Relaxed structures from a DFT study of Ge at the coincidence interface of Rh(111) with N-terminated TiN(111)

They can include metastable forms and reference structures, such as a clean host or a free molecule. Learned potentials proposed many of the starting structures, and made any amorphous part.

A periodic cell (GeN52Rh95Ti39), relaxed in r2SCAN with the first 42 atoms held:
187
Lattice="10.7495 0 0 -5.3747 9.3093 0 -5.3747 3.1031 21.6533" pbc="T T T"
Ti 5.374 3.112 17.783
Ti -2.484 3.81 17.783
Ti 0.38 4.551 17.793
Ti 3.301 5.223 17.793
Ti -4.519 5.936 17.786
Ti -1.626 6.723 17.834
Ti 1.259 7.416 17.793
Ti -6.606 8.067 17.834
Ti -0.823 9.596 17.786
Ti -8.7 10.267 17.783
Ti -5.842 10.967 17.786
Ti -2.952 11.709 17.834
Ti -3.728 8.833 17.927
N 0.761 2.892 18.72
N 3.7 3.566 18.724
N -1.254 5.034 18.724
N 1.647 5.73 18.673
N -6.202 6.382 18.72
N -0.368 7.916 18.72
N 2.494 8.59 18.724
N -3.282 7.118 18.843
N -5.437 9.304 18.843
N -2.466 10.077 18.843
N -4.146 4.289 18.853
N 0.416 10.743 18.853
N -7.455 11.467 18.853
Rh -2.357 3.338 20.601
Rh 0.396 3.372 20.629
Rh 3.08 3.438 20.626
Rh -5.03 3.458 20.601
Rh -1.055 5.634 20.626
Rh -6.436 5.826 20.629
Rh -3.788 5.757 20.551
Rh -2.447 7.959 20.623
Rh 0.23 7.992 20.629
Rh -7.835 8.117 20.626
Rh -5.126 8.16 20.623
Rh -1.035 10.319 20.551
Rh -9.172 10.393 20.601
Rh -6.362 10.422 20.551
Rh -3.612 10.38 20.623
Rh 1.647 5.73 20.652
Rh 2.989 1.82 1.129
Rh 0.308 1.854 1.13
Rh 4.336 4.135 1.145
Rh -1.043 4.206 1.149
Rh 1.63 4.156 1.135
Rh -2.381 6.526 1.134
Rh 0.323 6.539 1.126
Rh 3.04 6.474 1.128
Rh 5.696 6.482 1.135
Rh -1.012 8.836 1.133
Rh 1.702 8.832 1.148
Rh 4.38 8.823 1.131
Rh 5.701 1.84 1.151
Rh 8.384 1.852 1.152
Rh 7.033 4.17 1.154
Rh -3.712 8.827 1.155
Rh -1.005 1.055 3.317
Rh 1.678 1.062 3.321
Rh 4.357 1.067 3.319
Rh 7.054 1.06 3.328
Rh -2.347 3.399 3.33
Rh 0.342 3.393 3.318
Rh 3.017 3.398 3.327
Rh 5.71 3.398 3.327
Rh -3.691 5.726 3.331
Rh -1.009 5.727 3.336
Rh 1.674 5.719 3.321
Rh 4.365 5.724 3.322
Rh -5.037 8.044 3.322
Rh -2.354 8.049 3.324
Rh 0.328 8.044 3.314
Rh 3.026 8.037 3.324
Rh -0.976 2.616 5.477
Rh 1.694 2.612 5.519
Rh 4.364 2.628 5.487
Rh 7.069 2.616 5.511
Rh -2.344 4.935 5.537
Rh 0.344 4.932 5.518
Rh 3.037 4.942 5.521
Rh 5.728 4.941 5.518
Rh 1.681 7.247 5.478
Rh -3.679 7.267 5.535
Rh -0.999 7.273 5.528
Rh 4.38 7.269 5.528
Rh -5.021 9.592 5.525
Rh -2.335 9.599 5.534
Rh 0.339 9.606 5.499
Rh 3.038 9.592 5.503
Rh -2.275 1.819 7.642
Rh 1.657 8.775 7.627
Rh 0.399 1.816 7.707
Rh 3.077 1.856 7.722
Rh 5.706 1.881 7.667
Rh -0.963 4.114 7.712
Rh -3.63 4.181 7.735
Rh 1.714 4.161 7.712
Rh 4.4 4.199 7.7
Rh -5.005 6.504 7.724
Rh -2.313 6.475 7.728
Rh 0.348 6.465 7.701
Rh 3.024 6.502 7.706
Rh -3.663 8.821 7.703
Rh -1.011 8.827 7.738
Rh 4.385 8.793 7.705
Ge 1.716 10.344 9.526
Rh -2.324 3.148 9.945
Rh 0.438 3.302 9.887
Rh 3.147 3.429 9.884
Rh 5.799 3.517 9.907
Rh -0.979 5.578 9.887
Rh 1.695 5.715 9.868
Rh 4.382 5.815 9.892
Rh -2.352 7.992 9.906
Rh 0.242 7.961 9.902
Rh -5.018 8.069 9.901
Rh 2.913 8.154 9.895
Rh -6.265 10.284 9.914
Rh -3.516 10.357 9.918
Rh -3.618 5.696 9.966
Rh -0.739 10.437 10.025
N -4.193 4.345 11.692
N -3.332 7.176 11.654
N -5.415 9.306 11.663
N -2.542 10.015 11.71
N -2.095 2.182 11.761
N 0.77 2.884 11.81
N 3.642 3.558 11.817
N -1.279 5.081 11.8
N 1.63 5.737 11.845
N 4.53 6.437 11.791
N -0.432 7.897 11.802
N 2.475 8.594 11.822
N 0.338 10.728 11.782
Ti 4.066 1.872 12.733
Ti 6.972 2.65 12.66
Ti -0.883 3.401 12.694
Ti 2.01 4.057 12.733
Ti 4.895 4.754 12.701
Ti -2.955 5.528 12.747
Ti -0.027 6.238 12.728
Ti 2.891 6.931 12.718
Ti -4.994 7.657 12.739
Ti -2.118 8.349 12.744
Ti 0.815 9.067 12.731
Ti -7.033 9.821 12.716
Ti -4.173 10.511 12.727
N -2.515 3.835 14.043
N 2.439 2.385 14.081
N 5.345 3.113 14.052
N 0.382 4.543 14.089
N 3.283 5.259 14.087
N -4.57 5.984 14.058
N -1.687 6.7 14.072
N 1.214 7.409 14.091
N -6.63 8.123 14.069
N -3.753 8.837 14.064
N -0.873 9.556 14.074
N 2.037 10.28 14.051
N -5.815 10.976 14.065
Ti -4.16 4.298 15.249
Ti -7.479 11.477 15.248
Ti 0.781 2.858 15.268
Ti 3.702 3.561 15.267
Ti -1.288 5.032 15.262
Ti 1.636 5.741 15.261
Ti -6.199 6.44 15.264
Ti -3.33 7.181 15.294
Ti -0.444 7.904 15.272
Ti 2.482 8.62 15.265
Ti -5.389 9.302 15.287
Ti -2.525 10.023 15.291
Ti 0.401 10.755 15.255
N 2.044 4.059 16.438
N -0.02 6.216 16.439
N 2.882 6.929 16.437
N -3.74 2.632 16.468
N -0.856 3.344 16.459
N 4.949 4.772 16.457
N -2.916 5.489 16.471
N -4.972 7.649 16.5
N -2.095 8.363 16.503
N 0.811 9.086 16.457
N -7.05 9.8 16.469
N -4.156 10.499 16.499
N -1.254 11.224 16.472

A periodic cell (GeN52Rh95Ti39), relaxed in r2SCAN with the first 42 atoms held:
187
Lattice="10.7495 0 0 -5.3747 9.3093 0 -5.3747 3.1031 21.6533" pbc="T T T"
Ti 5.374 3.112 17.783
Ti -2.484 3.81 17.783
Ti 0.38 4.551 17.793
Ti 3.301 5.223 17.793
Ti -4.519 5.936 17.786
Ti -1.626 6.723 17.834
Ti 1.259 7.416 17.793
Ti -6.606 8.067 17.834
Ti -0.823 9.596 17.786
Ti -8.7 10.267 17.783
Ti -5.842 10.967 17.786
Ti -2.952 11.709 17.834
Ti -3.728 8.833 17.927
N 0.761 2.892 18.72
N 3.7 3.566 18.724
N -1.254 5.034 18.724
N 1.647 5.73 18.673
N -6.202 6.382 18.72
N -0.368 7.916 18.72
N 2.494 8.59 18.724
N -3.282 7.118 18.843
N -5.437 9.304 18.843
N -2.466 10.077 18.843
N -4.146 4.289 18.853
N 0.416 10.743 18.853
N -7.455 11.467 18.853
Rh -2.357 3.338 20.601
Rh 0.396 3.372 20.629
Rh 3.08 3.438 20.626
Rh -5.03 3.458 20.601
Rh -1.055 5.634 20.626
Rh -6.436 5.826 20.629
Rh -3.788 5.757 20.551
Rh -2.447 7.959 20.623
Rh 0.23 7.992 20.629
Rh -7.835 8.117 20.626
Rh -5.126 8.16 20.623
Rh -1.035 10.319 20.551
Rh -9.172 10.393 20.601
Rh -6.362 10.422 20.551
Rh -3.612 10.38 20.623
Rh 1.647 5.73 20.652
Rh 2.974 1.825 1.137
Rh 0.287 1.861 1.143
Rh 1.609 4.162 1.131
Rh -2.401 6.529 1.136
Rh 0.305 6.545 1.135
Rh 3.021 6.478 1.132
Rh 5.676 6.485 1.137
Rh -1.028 8.841 1.137
Rh 4.359 8.829 1.143
Rh 5.683 1.845 1.159
Rh 8.364 1.857 1.159
Rh 4.318 4.138 1.155
Rh -1.068 4.21 1.154
Rh 7.013 4.173 1.159
Rh -3.729 8.831 1.162
Rh 1.683 8.838 1.153
Rh -1.042 1.069 3.333
Rh 1.644 1.072 3.327
Rh 4.327 1.072 3.335
Rh 7.021 1.066 3.346
Rh -2.38 3.406 3.345
Rh 0.304 3.399 3.32
Rh 2.979 3.402 3.342
Rh 5.67 3.403 3.344
Rh -3.723 5.734 3.337
Rh -1.036 5.737 3.343
Rh 1.642 5.729 3.331
Rh 4.327 5.732 3.329
Rh 0.303 8.049 3.329
Rh -5.072 8.053 3.328
Rh -2.387 8.058 3.321
Rh 2.994 8.05 3.332
Rh -1.045 2.617 5.521
Rh 1.635 2.618 5.526
Rh 4.331 2.62 5.54
Rh 7.022 2.624 5.539
Rh -2.39 4.95 5.539
Rh 2.992 4.949 5.523
Rh 0.296 4.952 5.533
Rh 5.683 4.954 5.527
Rh -3.727 7.282 5.532
Rh -1.038 7.283 5.545
Rh 1.638 7.28 5.534
Rh 4.335 7.281 5.526
Rh -5.078 9.603 5.538
Rh -2.394 9.605 5.53
Rh 0.297 9.614 5.526
Rh 2.987 9.607 5.535
Rh 0.312 1.824 7.724
Rh 8.357 1.806 7.734
Rh 2.985 1.866 7.727
Rh 5.642 1.873 7.736
Rh -1.022 4.141 7.718
Rh -3.693 4.194 7.737
Rh 1.651 4.171 7.707
Rh 4.346 4.214 7.712
Rh -2.365 6.496 7.732
Ge 0.305 6.497 7.744
Rh 2.987 6.507 7.711
Rh 5.693 6.527 7.728
Rh -3.73 8.827 7.702
Rh -1.083 8.849 7.728
Rh 1.601 8.822 7.715
Rh 4.313 8.819 7.722
Rh -2.342 3.29 9.907
Rh 0.374 3.344 9.893
Rh 3.064 3.462 9.889
Rh 5.734 3.493 9.89
Rh -1.046 5.618 9.892
Rh 1.657 5.717 9.865
Rh 4.348 5.816 9.897
Rh -2.432 7.996 9.917
Rh 0.204 8.03 9.881
Rh -5.107 8.118 9.912
Rh 2.888 8.079 9.891
Rh -3.663 10.373 9.913
Rh 1.519 10.385 9.901
Rh -3.678 5.696 9.975
Rh -6.472 10.343 9.959
Rh -1.055 10.444 9.97
N -2.021 2.157 11.681
N -4.174 4.344 11.681
N -3.31 7.173 11.67
N -5.376 9.304 11.665
N -2.497 10.028 11.668
N 0.386 10.695 11.686
N 0.797 2.872 11.797
N 3.66 3.547 11.802
N -1.25 5.082 11.808
N 1.638 5.734 11.847
N 4.547 6.43 11.796
N -0.404 7.891 11.794
N 2.529 8.572 11.801
Ti 7.02 2.629 12.598
Ti 4.114 1.867 12.737
Ti -0.851 3.396 12.686
Ti 2.031 4.047 12.726
Ti 4.918 4.739 12.687
Ti -2.937 5.526 12.743
Ti -0.011 6.24 12.732
Ti 2.908 6.909 12.721
Ti -4.972 7.652 12.736
Ti -2.08 8.35 12.732
Ti 0.869 9.062 12.69
Ti -6.99 9.804 12.734
Ti -4.133 10.503 12.735
N 5.375 3.102 14.022
N -2.495 3.818 14.022
N 2.06 10.276 14.023
N 2.47 2.378 14.067
N 0.401 4.536 14.088
N 3.302 5.25 14.085
N -4.551 5.978 14.055
N -1.671 6.696 14.07
N 1.236 7.407 14.088
N -6.61 8.121 14.068
N -3.728 8.834 14.06
N -0.843 9.551 14.056
N -5.791 10.973 14.055
Ti -4.147 4.282 15.233
Ti 0.423 10.749 15.234
Ti -7.462 11.473 15.232
Ti 0.799 2.848 15.262
Ti 3.719 3.554 15.26
Ti -1.273 5.025 15.261
Ti 1.648 5.731 15.261
Ti -6.182 6.437 15.261
Ti -3.31 7.181 15.289
Ti -0.426 7.908 15.263
Ti 2.495 8.613 15.258
Ti -5.37 9.299 15.289
Ti -2.504 10.024 15.289
N 2.058 4.055 16.434
N -0.01 6.212 16.435
N 2.892 6.926 16.434
N -3.728 2.628 16.461
N -0.847 3.34 16.453
N 4.963 4.767 16.453
N -2.907 5.485 16.466
N -4.961 7.645 16.5
N -2.083 8.361 16.5
N 0.823 9.085 16.453
N -7.04 9.797 16.465
N -4.142 10.495 16.499
N -1.239 11.22 16.466

A periodic cell (GeN52Rh95Ti39), relaxed in r2SCAN with the first 42 atoms held:
187
Lattice="10.7495 0 0 -5.3747 9.3093 0 -5.3747 3.1031 21.6533" pbc="T T T"
Ti 5.374 3.112 17.783
Ti -2.484 3.81 17.783
Ti 0.38 4.551 17.793
Ti 3.301 5.223 17.793
Ti -4.519 5.936 17.786
Ti -1.626 6.723 17.834
Ti 1.259 7.416 17.793
Ti -6.606 8.067 17.834
Ti -0.823 9.596 17.786
Ti -8.7 10.267 17.783
Ti -5.842 10.967 17.786
Ti -2.952 11.709 17.834
Ti -3.728 8.833 17.927
N 0.761 2.892 18.72
N 3.7 3.566 18.724
N -1.254 5.034 18.724
N 1.647 5.73 18.673
N -6.202 6.382 18.72
N -0.368 7.916 18.72
N 2.494 8.59 18.724
N -3.282 7.118 18.843
N -5.437 9.304 18.843
N -2.466 10.077 18.843
N -4.146 4.289 18.853
N 0.416 10.743 18.853
N -7.455 11.467 18.853
Rh -2.357 3.338 20.601
Rh 0.396 3.372 20.629
Rh 3.08 3.438 20.626
Rh -5.03 3.458 20.601
Rh -1.055 5.634 20.626
Rh -6.436 5.826 20.629
Rh -3.788 5.757 20.551
Rh -2.447 7.959 20.623
Rh 0.23 7.992 20.629
Rh -7.835 8.117 20.626
Rh -5.126 8.16 20.623
Rh -1.035 10.319 20.551
Rh -9.172 10.393 20.601
Rh -6.362 10.422 20.551
Rh -3.612 10.38 20.623
Rh 1.647 5.73 20.652
Rh 2.973 1.826 1.134
Rh 0.289 1.855 1.142
Rh 1.609 4.161 1.133
Rh -2.401 6.531 1.135
Rh 0.305 6.546 1.129
Rh 3.022 6.48 1.133
Rh 5.676 6.487 1.138
Rh -1.029 8.841 1.142
Rh 4.361 8.827 1.137
Rh 5.681 1.846 1.157
Rh 8.364 1.854 1.163
Rh 4.317 4.14 1.155
Rh -1.067 4.21 1.158
Rh 7.011 4.174 1.159
Rh -3.73 8.831 1.157
Rh 1.684 8.836 1.153
Rh -1.042 1.067 3.334
Rh 1.641 1.074 3.32
Rh 4.327 1.074 3.335
Rh 7.02 1.07 3.337
Rh -2.383 3.404 3.344
Rh 0.304 3.402 3.327
Rh 2.981 3.4 3.341
Rh 5.671 3.402 3.345
Rh -3.724 5.735 3.337
Rh -1.04 5.731 3.329
Rh 1.642 5.729 3.331
Rh 4.328 5.732 3.329
Rh -5.07 8.056 3.33
Rh -2.383 8.059 3.33
Rh 0.299 8.053 3.329
Rh 2.99 8.05 3.342
Rh -1.048 2.617 5.528
Rh 1.639 2.616 5.529
Rh 4.333 2.622 5.538
Rh 7.02 2.623 5.535
Rh 0.292 4.945 5.516
Rh 2.991 4.949 5.525
Rh -2.388 4.95 5.535
Rh 5.686 4.95 5.528
Rh -3.725 7.283 5.54
Rh -1.042 7.283 5.535
Rh 1.644 7.285 5.521
Rh 4.339 7.282 5.534
Rh -5.072 9.608 5.534
Rh -2.383 9.604 5.541
Rh 0.294 9.612 5.533
Rh 2.986 9.615 5.535
Rh 0.316 1.824 7.725
Rh 8.353 1.807 7.732
Rh 2.986 1.87 7.73
Rh 5.644 1.882 7.74
Rh -1.022 4.147 7.709
Rh -3.696 4.194 7.732
Rh 1.65 4.184 7.707
Rh 4.344 4.218 7.714
Rh -2.369 6.496 7.73
Rh 0.301 6.483 7.701
Rh 2.982 6.512 7.708
Rh 5.695 6.533 7.731
Rh -3.719 8.833 7.713
Rh 1.602 8.83 7.71
Rh 4.319 8.823 7.725
Ge -1.057 8.848 7.774
Rh -2.342 3.298 9.894
Rh 0.372 3.346 9.888
Rh 3.058 3.474 9.892
Rh 5.729 3.506 9.906
Rh -1.026 5.639 9.889
Rh 1.645 5.732 9.867
Rh 4.343 5.827 9.891
Rh -2.456 7.994 9.929
Rh 0.199 8.025 9.877
Rh -5.112 8.123 9.924
Rh 2.889 8.084 9.89
Rh -3.676 10.376 9.92
Rh 1.509 10.384 9.908
Rh -3.68 5.701 9.962
Rh -6.479 10.348 9.953
Rh -1.075 10.456 9.965
N -2.02 2.159 11.679
N -4.174 4.341 11.684
N -3.313 7.174 11.685
N -5.376 9.302 11.671
N -2.499 10.029 11.669
N 0.39 10.695 11.69
N 0.797 2.871 11.793
N 3.66 3.545 11.802
N -1.258 5.08 11.8
N 1.644 5.732 11.846
N 4.544 6.427 11.798
N -0.413 7.902 11.79
N 2.531 8.574 11.798
Ti 7.023 2.629 12.596
Ti 4.116 1.863 12.735
Ti -0.85 3.396 12.685
Ti 2.031 4.046 12.727
Ti 4.916 4.738 12.687
Ti -2.94 5.525 12.737
Ti -0.012 6.244 12.718
Ti 2.909 6.913 12.726
Ti -4.973 7.649 12.741
Ti -2.085 8.351 12.741
Ti 0.868 9.061 12.684
Ti -6.989 9.805 12.733
Ti -4.134 10.504 12.737
N 5.373 3.102 14.023
N -2.496 3.817 14.023
N 2.061 10.274 14.024
N 2.469 2.378 14.068
N 0.4 4.537 14.085
N 3.302 5.25 14.085
N -4.55 5.977 14.059
N -1.669 6.696 14.069
N 1.234 7.406 14.084
N -6.611 8.121 14.069
N -3.729 8.835 14.063
N -0.844 9.552 14.057
N -5.792 10.974 14.056
Ti -4.147 4.282 15.233
Ti 0.423 10.748 15.233
Ti -7.461 11.473 15.233
Ti 0.798 2.848 15.262
Ti 3.717 3.556 15.259
Ti -1.272 5.026 15.259
Ti 1.646 5.73 15.26
Ti -6.184 6.437 15.263
Ti -3.311 7.181 15.292
Ti -0.424 7.908 15.262
Ti 2.495 8.615 15.259
Ti -5.37 9.298 15.29
Ti -2.504 10.026 15.29
N 2.057 4.056 16.435
N -0.011 6.212 16.434
N 2.891 6.925 16.434
N -3.728 2.628 16.46
N -0.847 3.341 16.453
N 4.962 4.767 16.453
N -2.907 5.484 16.466
N -4.961 7.645 16.5
N -2.082 8.36 16.499
N 0.824 9.085 16.453
N -7.041 9.797 16.465
N -4.143 10.496 16.499
N -1.239 11.22 16.466

A slab (GeN52Rh96Ti39), relaxed in r2SCAN with the first 42 atoms held:
188
Lattice="10.7495 0 0 -5.3747 9.3093 0 0 0 32.72" pbc="T T F"
Ti 4.55 0.288 12.48
Ti 7.422 0.958 12.477
Ti -0.469 1.658 12.48
Ti 2.421 2.4 12.529
Ti 5.373 3.112 12.477
Ti 8.263 3.81 12.477
Ti 0.378 4.551 12.488
Ti 3.299 5.223 12.488
Ti 6.228 5.936 12.48
Ti -1.627 6.724 12.529
Ti 1.257 7.416 12.488
Ti 4.141 8.067 12.529
Ti -3.73 8.833 12.622
N 0.759 2.892 13.415
N 3.698 3.566 13.418
N -1.256 5.034 13.418
N 1.645 5.73 13.367
N 4.545 6.382 13.415
N -0.37 7.916 13.415
N 2.493 8.59 13.418
N 2.907 0.768 13.537
N 5.789 1.435 13.547
N 8.667 2.158 13.547
N 6.601 4.289 13.547
N -3.284 7.118 13.537
N 5.31 9.304 13.537
Rh 4.339 1.011 15.246
Rh 9.76 1.114 15.246
Rh 6.96 5.757 15.246
Rh 1.761 1.071 15.317
Rh 6.95 1.084 15.296
Rh 8.39 3.339 15.296
Rh 0.394 3.373 15.324
Rh 3.078 3.438 15.32
Rh 5.717 3.459 15.296
Rh -1.057 5.635 15.32
Rh 1.645 5.73 15.347
Rh 4.311 5.826 15.324
Rh -2.448 7.959 15.317
Rh 0.228 7.992 15.324
Rh 2.913 8.118 15.32
Rh 5.621 8.16 15.317
Ge 6.196 5.984 5.172
N 6.583 4.405 6.438
N 4.645 6.42 6.443
N -3.391 7.095 6.449
N 2.88 0.696 6.502
N 5.784 1.446 6.489
N 8.659 2.162 6.489
N 0.817 2.863 6.5
N 3.727 3.587 6.531
N -1.264 5.028 6.531
N 1.666 5.739 6.487
N -0.438 7.882 6.491
N 2.483 8.584 6.49
N 5.368 9.293 6.542
Ti 7.013 2.644 7.241
Ti 2.907 6.922 7.242
Ti 9.074 0.495 7.29
Ti 1.234 1.205 7.302
Ti 4.123 1.886 7.292
Ti -0.83 3.343 7.285
Ti 2.049 4.057 7.283
Ti 0.011 6.218 7.28
Ti -2.085 8.342 7.259
Ti 0.822 9.072 7.269
Ti 4.906 4.728 7.415
Ti -2.845 5.479 7.424
Ti 5.764 7.706 7.439
N 4.529 0.236 8.775
N 7.434 0.963 8.761
N -0.424 1.674 8.795
N 2.464 2.377 8.795
N 5.373 3.112 8.772
N 8.249 3.828 8.773
N 0.415 4.535 8.784
N 3.313 5.263 8.777
N 6.197 5.975 8.843
N -1.674 6.694 8.785
N 1.234 7.398 8.764
N 4.133 8.105 8.786
N -3.729 8.82 8.802
Ti 5.786 1.434 9.929
Ti 8.663 2.173 9.933
Ti 0.806 2.868 9.936
Ti 1.657 5.73 9.911
Ti -0.411 7.884 9.926
Ti 2.499 8.616 9.932
Ti 10.74 0.012 9.996
Ti 2.869 0.702 9.97
Ti 3.706 3.542 9.961
Ti 6.6 4.29 9.968
Ti -1.255 5.023 9.966
Ti 4.548 6.434 9.971
Ti -3.316 7.167 10.003
N -0.84 3.339 11.147
N 2.055 4.056 11.123
N -0.006 6.215 11.12
N 2.884 6.927 11.123
N 0.816 9.079 11.134
N 9.077 0.484 11.159
N 1.233 1.188 11.187
N 4.133 1.909 11.159
N 7.019 2.62 11.161
N 4.954 4.768 11.156
N -2.898 5.484 11.172
N 5.784 7.652 11.196
N -2.078 8.361 11.185
Rh 0.306 0.337 17.485
Rh 3.021 0.281 17.485
Rh 5.676 0.288 17.487
Rh 8.35 0.325 17.488
Rh -1.028 2.633 17.488
Rh 1.684 2.633 17.504
Rh 4.362 2.631 17.488
Rh 7.022 2.628 17.511
Rh -2.396 4.93 17.487
Rh 0.309 4.949 17.509
Rh 2.993 4.964 17.508
Rh 5.667 4.965 17.487
Rh -1.054 7.249 17.504
Rh -3.759 7.267 17.485
Rh 1.638 7.282 17.508
Rh 4.312 7.313 17.504
Rh 0.305 1.849 19.678
Rh 2.993 1.849 19.688
Rh 5.678 1.853 19.679
Rh 8.367 1.854 19.679
Rh -1.042 4.18 19.684
Rh 1.648 4.177 19.695
Rh 4.337 4.18 19.684
Rh 7.022 4.181 19.679
Rh -2.388 6.509 19.688
Rh 0.3 6.51 19.695
Rh 2.995 6.511 19.695
Rh 5.682 6.511 19.678
Rh -3.727 8.835 19.681
Rh -1.044 8.837 19.678
Rh 1.648 8.838 19.684
Rh 4.338 8.839 19.688
Rh 1.65 1.079 21.892
Rh 4.34 1.076 21.889
Rh 7.027 1.08 21.892
Rh 9.713 1.082 21.889
Rh 0.305 3.409 21.887
Rh 2.995 3.405 21.891
Rh 5.681 3.404 21.892
Rh 8.366 3.407 21.892
Rh -1.039 5.733 21.891
Rh 1.65 5.734 21.891
Rh 4.335 5.73 21.887
Rh 7.021 5.733 21.888
Rh -2.381 8.06 21.891
Rh 0.31 8.061 21.888
Rh 2.994 8.063 21.891
Rh 5.68 8.061 21.891
Rh 0.306 0.305 24.069
Rh 2.993 0.302 24.069
Rh 5.681 0.302 24.069
Rh 8.37 0.304 24.07
Rh -1.038 2.633 24.069
Rh 1.648 2.631 24.068
Rh 4.336 2.628 24.069
Rh 7.024 2.631 24.07
Rh -2.385 4.96 24.069
Rh 0.303 4.96 24.073
Rh 2.992 4.956 24.073
Rh 5.678 4.958 24.068
Rh -3.728 7.286 24.069
Rh -1.038 7.287 24.068
Rh 1.651 7.286 24.073
Rh 4.337 7.285 24.068
Rh 0.309 1.856 26.222
Rh 2.998 1.855 26.222
Rh 5.685 1.856 26.223
Rh 8.37 1.856 26.223
Rh -1.035 4.182 26.223
Rh 1.653 4.182 26.222
Rh 4.341 4.182 26.223
Rh 7.027 4.182 26.223
Rh -2.38 6.509 26.222
Rh 0.308 6.511 26.222
Rh 2.997 6.51 26.222
Rh 5.684 6.51 26.222
Rh -3.722 8.837 26.222
Rh -1.034 8.838 26.222
Rh 1.653 8.839 26.224
Rh 4.34 8.839 26.222
